Simulation summary

Crystal; System; Method; Remark; Result
α-quartz SiO2(10-10) with 7.6 vicinal silanols per nm², after adsorbing 1.5 HCl per nm²; reaction HCl(g) → HCl(surface, split or whole), 1.31 nm^2 surface supercell; (RPA+rSE)@PBEsol//r2SCAN+rVV10; not checked against measurements; ΔE_r averaged over coverage from 0 to this value -0.32 eV
initially clean Rh(100) after adsorption of 3.5 H atoms per nm²; reaction H(g) → H(surface), 1.15 nm^2 surface supercell; r2SCAN+rVV10; "this method missed its lab check; its electronic state is in doubt"; ΔE_r averaged over coverage from 0 to this value -2.98 eV
W(110), with half a layer of O in threefold hollows (2×1), after adsorbing 10.6 F per nm²; reaction 1/2 F2(g) → F(surface), 1.13 nm² cell; r2SCAN+rVV10; "this method missed its lab check; a rebuilt layer, which a real surface needn't reach"; "ΔE_r averaged over coverage from 0 to this value -3.74 eV; interval-averaged reaction energy (coverage from 7.1/nm² to the current coverage) -3.34 eV"
O/Cl-Ge(111) (one Cl atop every surface Ge, 1.6 O per nm²); reaction 1/2 O2(g) → O(surface), 1.25 nm^2 surface supercell; r2SCAN+rVV10; "this method missed its lab check on metals; a rebuilt layer, which a real surface needn't reach"; "ΔE_r averaged over coverage from 0 to this value -1.89 eV; interval-averaged reaction energy (coverage from 0.8/nm² to the current coverage) -2.20 eV"